According to RPBE//rev-vdW-DF2, NO adsorbed on Co/Si-terminated CoSi2(110) (remark: the same calculation in rev-vdW-DF2 missed its lab check on binding energies) has a ΔG_ads (harmonic approximation, 200 °C, 10 Pa) of -0.59 eV, a ΔG_ads (harmonic approximation, 300 °C, 10 Pa) of -0.35 eV and a ΔG_ads (harmonic approximation, 400 °C, 10 Pa) of -0.12 eV.
At the optB88-vdW//rev-vdW-DF2 level, TaCl5(ads) on TaSi2(10-12) with Si termination (remark: the same calculation in rev-vdW-DF2 missed its lab check on binding energies) shows a ΔG_ads (harmonic approximation, 200 °C, 10 Pa) of -0.19 eV, a ΔG_ads (harmonic approximation, 300 °C, 10 Pa) of 0.10 eV and a ΔG_ads (harmonic approximation, 400 °C, 10 Pa) of 0.39 eV.
At the optB88-vdW//rev-vdW-DF2 level, CH3I on the N/Ti-terminated (100) surface of TiN (remark: the same calculation in rev-vdW-DF2 missed its lab check on binding energies) shows a ΔG_ads (harmonic approximation, 200 °C, 10 Pa) of 0.50 eV, a ΔG_ads (harmonic approximation, 300 °C, 10 Pa) of 0.72 eV and a ΔG_ads (harmonic approximation, 400 °C, 10 Pa) of 0.93 eV.
According to RPBE//rev-vdW-DF2, F atom adsorbed on the Al/Co-terminated (110) surface of CoAl (remark: the same calculation in rev-vdW-DF2 missed its lab check on binding energies) has a ΔG_ads (harmonic approximation, 200 °C, 10 Pa) of -3.20 eV, a ΔG_ads (harmonic approximation, 300 °C, 10 Pa) of -2.99 eV and a ΔG_ads (harmonic approximation, 400 °C, 10 Pa) of -2.79 eV.
According to rev-vdW-DF2, chd adsorbed on Si-terminated hexagonal MoSi2(10-11) (chd: 1,3-cyclohexadiene) (remark: this method missed its lab check on binding energies) has a ΔG_ads (harmonic approximation, 200 °C, 10 Pa) of -0.10 eV, a ΔG_ads (harmonic approximation, 300 °C, 10 Pa) of 0.18 eV and a ΔG_ads (harmonic approximation, 400 °C, 10 Pa) of 0.45 eV.
At the optB88-vdW//rev-vdW-DF2 level, Al(C2H5)2(dmap) adsorbed on Al/Ni-terminated NiAl(110) (dmap: 1-dimethylamino-2-propoxide) (remark: the same calculation in rev-vdW-DF2 missed its lab check on binding energies) shows a ΔG_ads (harmonic approximation, 200 °C, 10 Pa) of -0.35 eV, a ΔG_ads (harmonic approximation, 300 °C, 10 Pa) of -0.05 eV and a ΔG_ads (harmonic approximation, 400 °C, 10 Pa) of 0.25 eV.
According to RPBE//rev-vdW-DF2, N2 adsorbed on Hf/N-terminated HfN(100) (remark: the same calculation in rev-vdW-DF2 missed its lab check on binding energies; the program warned about an electronic state) has a ΔG_ads (harmonic approximation, 200 °C, 10 Pa) of 0.71 eV, a ΔG_ads (harmonic approximation, 300 °C, 10 Pa) of 0.92 eV and a ΔG_ads (harmonic approximation, 400 °C, 10 Pa) of 1.13 eV.
According to r2SCAN+rVV10//rev-vdW-DF2, Si2Cl6 adsorbed on the Si-terminated HfSi(210) surface (b < c < a) (remark: the same calculation in rev-vdW-DF2 missed its lab check on binding energies; a pose with a barely broken bond is lower; some starts fell apart, so it may be short-lived) has a ΔG_ads (harmonic approximation, 200 °C, 10 Pa) of -0.12 eV, a ΔG_ads (harmonic approximation, 300 °C, 10 Pa) of 0.15 eV and a ΔG_ads (harmonic approximation, 400 °C, 10 Pa) of 0.42 eV.